First-principles data

At the r2SCAN+rVV10 level, the (201) surface of antipolar orthorhombic (Pbca) ZrO2 (long axis a, with water at a chemical potential of -1.0 eV from a free molecule's energy at 0 K, lowest termination found) (remark: not checked against measurements) shows a water coverage of 4.0 H2O per nm².
According to r2SCAN+rVV10, the (110) surface of tetragonal (P42/nmc) HfO2 (indexed on the primitive cell, with water at a chemical potential of -1.5 eV from a free molecule's energy at 0 K, lowest termination found) (remark: not checked against measurements) has a water coverage of 7.7 H2O per nm².